Simulation summary

A C atom (in a molecule with no bond to the surface; bonded to H, 2 C and Ru; one of 5 alike) of intact adsorbed RuCpEt(CO)2 on amorphous SiO₂ with 4.1 OH groups/nm² (coverage 0.69 per nm²) was studied in r2SCAN on r2SCAN+rVV10 geometries (remark: one small patch, and a learned potential made the glass; the surface is metastable, as it has a lower form), where its ground-state QTAIM charge of C equals -0.09 e, its q_Bader(C) with the core hole (hole charge included) equals -1.23 e, its screening electrons gained by the adsorbate with the core hole (Bader count, which overstates charge transfer) equals 0.05 and its peak-to-peak variation of the initial-state carbon 1s shift among like atoms equals 0.22 eV.

Within r2SCAN on r2SCAN+rVV10 geometries, a C atom (bonded to H, 2 C and Ru, and to 2 Ru of the surface) of intact adsorbed (benzene)(1,3-cyclohexadiene)ruthenium on adsorbate-free Ru(0001) (coverage 0.99 per nm²) (remark: partly dissociated, with a bond stretched by over 18%; at best metastable, as a reacted form is lower) is found to have a ground-state QTAIM charge of C of -0.23 e, a q_Bader(C) with the core hole (hole charge included) of -1.09 e and a screening electrons gained by the adsorbate with the core hole (Bader count, which overstates charge transfer) of 0.92.

A C atom (in C12H14Hf; bonded to 3 C and Hf; C-C 1.41 to 1.49 Å, C-Hf 2.62 Å) of the adsorbed product of the step O-H* + O-Hf(MeCp)2(OMe)* → (O)2Hf(MeCp)2* + MeOH (earlier: Hf(MeCp)2Me(OMe) binds at O-H and loses Me as CH4) on hydroxylated (1̄11) face of monoclinic-phase HfO₂ bearing 2.3 terminal and 2.3 bridging OH groups per square nanometer (coverage 0.76 per nm²) was studied in r2SCAN on r2SCAN+rVV10 geometries (remark: the product may have lower forms), where its ground-state QTAIM charge of C equals -0.09 e, its q_Bader(C) with the core hole (hole charge included) equals -1.24 e and its screening electrons gained by the adsorbate with the core hole (Bader count, which overstates charge transfer) equals 0.17.

A C atom (bonded to 2 H, C and S) of intact adsorbed EtSH on adsorbate-free Mo(110) (coverage 0.89 per nm²) was studied in r2SCAN on r2SCAN+rVV10 geometries (remark: at best metastable, as a reacted form is lower), where its ground-state QTAIM charge of C equals -0.07 e, its q_Bader(C) with the core hole (hole charge included) equals -1.08 e and its screening electrons gained by the adsorbate with the core hole (Bader count, which overstates charge transfer) equals 0.70.

Within r2SCAN on r2SCAN+rVV10 geometries, a C atom (bonded to H and 2 C; one of 3 alike) of intact adsorbed pyridine on Al₂O₃ (amorphous, 7.2 surface F per nm²) (coverage 0.90 per nm²) (remark: one small patch, and a learned potential made the glass; the surface is metastable, as it has a lower form) is found to have a ground-state QTAIM charge of C of -0.05 e, a q_Bader(C) with the core hole (hole charge included) of -1.24 e, a screening electrons gained by the adsorbate with the core hole (Bader count, which overstates charge transfer) of 0.08 and a peak-to-peak variation of the initial-state carbon 1s shift among like atoms of 0.38 eV.

A C atom (in C10H24MoN3; bonded to 3 H and N; one of 2 alike) of the adsorbed product of the step Si-H* + Mo(NtBu)2(NMe2)2 → Si-Mo(NtBu)2(NMe2)* + HNMe2 on hydrogen-passivated Si(100)-2×1 surface with a single H on every dimer atom (coverage 0.85 per nm²) was studied in r2SCAN on r2SCAN+rVV10 geometries (remark: the product may have lower forms), where its ground-state QTAIM charge of C equals 0.34 e, its q_Bader(C) with the core hole (hole charge included) equals -0.75 e and its screening electrons gained by the adsorbate with the core hole (Bader count, which overstates charge transfer) equals 0.21.